First-principles data

Task: estimate the PET-OMat-S (machine-learned potential) result for HfTiNbN3 (space group I4mm).
Answer: ΔHf -1.52 eV/atom

Q: What does SevenNet-0 (machine-learned potential) give for MgHg3Zn4S8 (space group Pm)?
A: The ΔHf is -0.60 eV/atom.

Task: estimate the LDA result for GeSb2Se2Te2 (space group R3m).
Answer: ΔHf -0.17 eV/atom

Task: estimate the PET-OMAD-S (machine-learned potential) result for Ca5Bi3 (space group P63/mcm).
Answer: ΔHf -0.90 eV/atom